Calculated properties

formula & symmetry & case & functional & remark & result \\
\hline
hcp Ru & - & Mo_Ru-V_Ru pair, at the energy minimum of the migration path & r2SCAN meta-GGA & a rival form or path lies close; the same calculation in PBEsol missed its lab check & lowest principal value of the elastic dipole (positive if it expands the crystal) -6.5 eV; middle principal value of the elastic dipole (positive if it expands the crystal) -4.7 eV; highest principal value of the elastic dipole (positive if it expands the crystal) -3.4 eV \\
CuAu-type In₀.₅Ga₀.₅As & - & V_Ga defect, ordered alloy, ground-state structure in each charge state & r2SCAN meta-GGA & the spin is unsure; not checked against measurements & relaxation volume (charge -1, Fermi level at the valence band top) -13.9 Å³; relaxation volume (charge -1, Fermi level at the conduction band bottom) -29.3 Å³; slope of the formation energy with tensile biaxial strain in the (001) plane (charge -1, Fermi level at the valence band top) 48 meV/%; slope of the formation energy with tensile strain under uniaxial stress along [100] of the tetragonal cell (charge -1, Fermi level at the valence band top, minimum over orientations) -1 meV/%; slope of the formation energy with tensile strain under uniaxial stress along [100] of the tetragonal cell (charge -1, Fermi level at the valence band top, maximum over orientations) 49 meV/% \\
gas-phase dissociative electron attachment e⁻ + Si(NEt2)(OMe)3 → Si(OMe)3⁻ + NEt2 & - & - & ωB97M-V//ωB97X-D3(BJ) & not checked against measurements & thermochemical threshold energy at 0 K 2.90 eV \\
non-crystalline In–Ga–Zn oxide with [In]:[Ga]:[Zn] = 2:1:1 & - & In atom (bonded to 5 O; 3.83 Å from the defect) at an O vacancy (charge +2; the missing O was bonded to 2 In and 1 Ga; nearest metals In at 2.2 Å, Ga at 2.7 Å, Zn at 2.7 Å, In at 2.7 Å and Zn at 3.0 Å) & r2SCAN meta-GGA & such values missed their lab check, which had only other elements; a learned potential made the glass & quadrupole coupling C_Q of ¹¹⁵In -293 MHz; field-gradient asymmetry η 0.39 \\
non-crystalline In–Ga–Zn oxide with [In]:[Ga]:[Zn] = 2:3:1 & - & O atom (bonded to 1 In, 1 Ga and 2 Zn; to 1 In, 1 Ga and 1 Zn without the defect; 2.57 Å from the defect) at interstitial H (charge -1; as a hydroxyl; nearest metals Ga at 2.4 Å, In at 2.6 Å, Ga at 2.6 Å, In at 3.0 Å and Zn at 3.1 Å) & LAK on r2SCAN geometries & such values missed their lab check; a learned potential made the glass; metals trap two of the electrons, and in HSE06 such forms are almost never as stable as charge +1 & quadrupole coupling C_Q of ¹⁷O -1.49 MHz \\
amorphous SiO2 of low density & - & one CH4 molecule, at one cell's bottleneck, in a ring of 9 Si and 9 O atoms, centred 2.62 Å from the nearest atom of the undisturbed glass, closest contact H to O 2.24 Å, at the transition state & r2SCAN+rVV10 & the glass is a bond-switching model & Bader charge of the molecule 0.01 e; longest bond length in the molecule 1.092 Å; largest displacement of an atom of the glass 0.22 Å; strain energy of the glass 0.10 eV \\
cubic HfN & #225 & silver impurity atoms dissolved, chemical potentials bounded by the elemental phases or spontaneous vacancy formation, competing compounds not considered & RPBE on r2SCAN geometries & the same calculation in r2SCAN missed its lab check & equilibrium activation energy of diffusion by Hf vacancies, from its most stable site (Hf-rich) 4.11 eV; equilibrium activation energy of diffusion by N vacancies, from its most stable site (Hf-rich) 4.45 eV; equilibrium activation energy of diffusion by Hf vacancies, from its most stable site (N-rich) 3.35 eV; equilibrium activation energy of diffusion by N vacancies, from its most stable site (N-rich) 6.75 eV \\
scandium-doped AlN, hexagonal BN-like polymorph with planarity enforced, 16.7% cation-site doping & - & film constrained in plane to the (0001) net of the wurtzite phase, equibiaxial strain -3%, alloy modeled by one Al₄₀Sc₈N₄₈ SQS & DFT (PBEsol) & not checked against measurements & lattice constant a 3.092 Å; lattice constant c 4.595 Å \\
RuCpEt(CO)2 adsorbed on amorphous Si3N4 with 4.3 NH2 and 4.3 NH per nm² & - & non-dissociative adsorption, θ = 0.86 nm⁻² & r2SCAN+rVV10 & one small patch, and a learned potential made the glass; the surface is metastable, as it has a lower form; at best metastable, as a reacted form is lower in r2SCAN+rVV10 & deformation energy of the surface 0.02 eV; deformation energy of the adsorbate 0.03 eV; interaction energy of the deformed adsorbate and surface -0.86 eV; nonlocal dispersion term of the adsorption energy -0.50 eV \\
tetragonal BePd₂ & #139 & (100) surface orientation, [010] transport direction, no grain boundaries, purely diffuse surface scattering & r2SCAN + a Boltzmann size-effect model & not checked against measurements; its bulk resistivity comes from a calculation that missed its lab check & thin-film resistivity at 295 K (5 nm thick) 9.50 μΩ cm; thin-film resistivity at 295 K (10 nm thick) 6.42 μΩ cm; thin-film resistivity at 295 K (20 nm thick) 4.70 μΩ cm \\
amorphous SiCN:H with a hydrogen content of 39 at.% (simulation cell Si₃₆N₂₂C₂₈H₅₄) & - & reaction Si-N + HCl → Si-Cl + H-N of one molecule with one Si-N bond, single representative site, d(Si–N) = 1.77 Å, attacked Si coordination: 3 N + 1 C, leaving N coordination: 3 Si, ∠Si–N–Si = 118° and 122° to the breaking bond & PBE0-D3(BJ) on r2SCAN+rVV10 geometries & not checked against measurements; the glass is a bond-switching model; the molecule is no longer intact at the start & energy of the molecule beside the bond before it reacts (relative to the free gas and the empty glass) -0.51 eV \\
wurtzite Ga0.75Sc0.25N with compensating vacancies on 4.17% of the cation sites and compensating vacancies on 4.17% of the N sites & - & stress-free, one quasi-random Ga34Sc12N46 cell & HSE06 hybrid DFT & - & lattice constant a 3.250 Å; lattice constant c 5.228 Å \\